First-principles data

Mg4NiO5 (C2/m, No. 12), parallel spins by r2SCAN => largest single-site spin moment (m_max) 1.620 μB
GdAgOSe (P4/nmm, No. 129), biaxially strained by +3% in the (001) plane by HSE06 => largest single-site spin moment (m_max) 6.850 μB